{"compound": "Br2* dissociation into 2 Br* on the Si-terminated (112) surface of tetragonal WSi2", "method": "optB88-vdW//rev-vdW-DF2", "remark": "the same calculation in rev-vdW-DF2 missed its lab check; no saddle, as the path falls straight to the products; a reactant or product has no intact minimum", "Ea,app along the proposed path (gas-phase reactant as reference) [eV]": -2.56}
{"compound": "silicon vacancy (V_Si) near the interface of SiO2 with (001)-oriented Si0.75Ge0.25 coherently strained to silicon", "system": "distance into Si0.75Ge0.25 from interface 2: 0.6 Å, first coordination shell of 2 O and 2 Si", "method": "DFT-HSE06", "remark": "one site in one model; a metastable level; includes a wider rearrangement of the stack; not converged with the cell's size; this method missed its lab check", "thermodynamic charge transition level ε(-1/-2) referenced to the Si0.75Ge0.25 valence band maximum [eV]": 0.76, "Ec − E(-1/-2), Si0.75Ge0.25 [eV]": 0.16, "E(-1/-2) − EV, with EV of amorphous SiO2 [eV]": 5.14, "trap depth below the conduction band of amorphous SiO2, -1/-2 transition [eV]": 2.33}
{"compound": "cubic BAs", "space_group": "F-43m", "system": "interstitial H, in its lowest form at each charge", "method": "DFT-HSE06", "remark": "not checked against measurements", "ΔE^f (q = -1, EF = Ev, hydrostatic, ΔV/V0 = -1.5%) [meV]": 87, "ΔE^f (q = -1, EF = Ev, hydrostatic, ΔV/V0 = +1.5%) [meV]": -87, "formation energy relative to the unstrained crystal at -2% biaxial strain in the (001) plane, most stable orientation, defect charge -1, Fermi energy at the valence band edge [meV]": 58, "formation energy relative to the unstrained crystal at +2% biaxial strain in the (001) plane, most stable orientation, defect charge -1, Fermi energy at the valence band edge [meV]": -380, "ΔE_form (-1% strain, uniaxial stress ∥ [110], q = -1, EF at VBM, most stable orientation) [meV]": -52, "ΔE_form (+1% strain, uniaxial stress ∥ [110], q = -1, EF at VBM, most stable orientation) [meV]": -119}
{"compound": "(10-10)-oriented 180° domain wall in Al0.741Sc0.130Y0.130N with the wurtzite structure", "system": "inversion boundary IDB* with zigzag structure, one sample of random alloy disorder on 216 sites", "method": "r²SCAN+rVV10", "unit-cell parameter a in the single-domain state [Å]": 3.262, "single-domain lattice constant c [Å]": 5.050}
{"compound": "dissociative electron ionisation of an isolated SO2 molecule into SO⁺, atomic oxygen and 2 outgoing electrons", "method": "B2GP-PLYP-D3(BJ)//ωB97X-D3(BJ)", "remark": "not checked against measurements", "Eth (thermochemical, 0 K) [eV]": 15.69}
{"compound": "pristine p(2×2)-reconstructed Si(100) with buckled dimers", "system": "surface Si atom (bonded to 3 Si, and to Zn of the adsorbate; 0.2 Å below the adsorbate-free surface's top heavy atom) beside reacted ZnMe2 (split into CH3Zn (on Si) and CH3 (on Si)), coverage 0.85 × 10¹⁴ cm⁻²", "method": "r²SCAN on r²SCAN+rVV10 geometries", "remark": "other products may be lower", "ground-state Bader charge of Si [e]": -0.03, "Bader charge of Si with the core hole (hole charge included) [e]": -1.29}
{"compound": "a-InGaO (In:Ga = 1:1)", "system": "O atom (bonded to 1 In and 2 Ga; 3.59 Å from the defect) at an O vacancy (charge +2; the missing O was bonded to 1 In and 2 Ga; nearest metals Ga at 1.8 Å, In at 2.3 Å, Ga at 2.7 Å, Ga at 2.8 Å and In at 3.2 Å)", "method": "DFT-r2SCAN", "remark": "not checked against measurements; a learned potential made the glass; includes a lasting rearrangement of the glass; without the cell's charged background, about 0.2 eV higher per unit of positive charge; with the core hole its sign may differ", "initial-state contribution to the O 1s binding energy shift from the average over O atoms in the defect-free film [eV]": -0.79, "initial-state O 1s core-level binding energy shift relative to the same atom in the defect-free structure [eV]": -0.29}
{"compound": "hydroxylated m-HfO2(-111) with terminal and bridging OH coverages of 2.3 and 2.3 nm⁻²", "system": "C atom (bonded to 2 O and C, and to O of the surface) of intact adsorbed CF3COOH, coverage 0.76 × 10¹⁴ cm⁻²", "method": "r²SCAN ΔSCF on r²SCAN+rVV10 geometries", "remark": "not checked against measurements; at best metastable, as a reacted form is lower; a bond of the surface opens", "C 1s binding energy shift relative to C bonded to 2 O and C in gas-phase CF3COOH [eV]": -1.90, "C 1s chemical shift in the initial-state approximation, referenced to carbon bonded to 2 O and one C in the free CF3COOH molecule [eV]": 0.20, "core-hole screening contribution to the C 1s binding energy shift with respect to C bound to 2 O and another C in gaseous CF3COOH [eV]": -2.10}
{"compound": "gaseous CuEt", "system": "name: ethylcopper", "method": "ωB97M-V without VV10//ωB97X-D3(BJ)", "remark": "not checked against measurements", "isotropic static electronic polarizability [Å³]": 8.91}
{"compound": "gaseous [In(vinyl)3]2", "method": "PBE0-D3(BJ)", "permanent electric dipole moment [D]": 0.00, "highest occupied molecular orbital eigenvalue, ε_HOMO [eV]": -7.08, "computed E_LUMO − E_HOMO [eV]": 5.87, "ZPVE [kJ/mol]": 657.8, "standard molar entropy S°_m(298 K) [J/(mol K)]": 648, "harmonic wavenumber of the most intense infrared absorption [cm⁻¹]": 462}
{"compound": "amorphous In-Ga-Zn oxide (In:Ga:Zn = 3:1:2)", "system": "Zn atom (bonded to 4 O; 3.01 Å from the defect) at interstitial H (charge -1; as H on metal; nearest metals Zn at 1.7 Å, In at 1.9 Å, In at 2.8 Å, Zn at 3.0 Å and Zn at 3.2 Å)", "method": "DFT-r2SCAN", "remark": "not checked against measurements; a learned potential made the glass; usually not the lowest form at this charge; includes a lasting rearrangement of the glass; without the cell's charged background, about 0.2 eV higher per unit of positive charge; with the core hole its sign may differ", "initial-state contribution to the Zn 1s binding energy shift from the average over Zn atoms in the defect-free film [eV]": 0.31, "initial-state Zn 1s core-level binding energy shift relative to the same atom in the defect-free structure [eV]": 0.16}
{"compound": "θ-tantalum mononitride", "system": "tantalum-vacancy-assisted migration of tantalum-site manganese, path: the lowest for long-range travel within one plane", "method": "RPBE", "remark": "not checked against measurements", "migration energy barrier [eV]": 2.99, "migration volume ΔVm = ∂Em/∂P [Å³]": 3.2, "slope of migration energy vs. tensile biaxial strain in the (001) plane [meV/%]": -157, "lower limit over orientations of the slope of hopping barrier versus tensile strain, uniaxial loading along [100] [meV/%]": -101, "maximum strain derivative of the migration barrier over orientations, uniaxial stress along [100] (tensile strain positive) [meV/%]": 35}
{"compound": "gas-phase dissociation HfH(NMe2)3⁺ → HfH(NMe2)2 + NMe2⁺", "method": "ωB97M-V//ωB97X-D3(BJ)", "remark": "not checked against measurements; a ground state's spin is unsure; the ion is taken intact, though it has a lower isomer", "fragmentation energy at 0 K [eV]": 5.74}
{"compound": "Si dangling bond (backed by two Si and one O) with P in place of the Si near the interface of HfO2 on Si(001)", "system": "0.5 Å beneath the top (001) surface of Si in contact with HfO2, interface 1", "method": "DFT-r2SCAN", "remark": "one site in one model; a metastable level in HSE06; the same calculation in HSE06 missed its lab check", "trap energy ET − EV for the -1/-2 transition, referenced to the Si valence band [eV]": 0.52}
{"compound": "amorphous In-Ga-Zn-O (In:Ga:Zn = 4:2:3)", "system": "11 O atoms (those within 4 Å of the defect) at an O vacancy (charge +2; the missing O was bonded to 2 In and 2 Ga; nearest metals Ga at 2.3 Å, In at 2.3 Å, Ga at 2.6 Å, In at 2.6 Å and In at 3.4 Å)", "method": "DFT-r2SCAN", "remark": "not checked against measurements; a learned potential made the glass; without the cell's charged background, about 0.2 eV higher per unit of positive charge", "initial-state contribution to the mean oxygen 1s binding-energy shift from the same atoms in the absence of the defect [eV]": 0.29}
{"compound": "CH2C(CH)N* → CH2C(C)N* + H* on the Si-terminated (10-11) surface of hexagonal MoSi2", "method": "harmonic transition-state theory on r²SCAN+rVV10//rev-vdW-DF2", "remark": "the same calculation in rev-vdW-DF2 missed its lab check on barriers; the surface itself rearranges; the barrier may be far too high, as the path may not begin at the reactant's lowest pose", "log10 of the rate constant of the forward reaction in s⁻¹ at 200 °C": 5.3, "log10 of the rate constant of the forward reaction in s⁻¹ at 300 °C": 6.7, "log10 of the rate constant of the forward reaction in s⁻¹ at 400 °C": 7.7, "log10 of the backward rate constant in site⁻¹ s⁻¹ at 300 °C and unit coverages": 7.9}